GeSe2 (amorphous), reaction Se-Se + H2S → Se-SH + H-Se of one molecule with one Se-Se bond, at one 2.34 Å bond picked for a low transition state, with the attacked Se bonded to 1 Se and 1 Ge, and the leaving Se to 1 Se and 1 Ge at an angle of 102° to the bond, with the molecule beside it, before it reacts / r2SCAN+rVV10 (remark: a learned potential made the glass) / separation between the attacked Se and the departing Se: 2.33 Å / separation between the Se under attack and the incoming molecule's S: 3.22 Å / distance between the S of the molecule and the transferred H: 1.34 Å / distance between the leaving-group selenium and the transferring hydrogen: 4.75 Å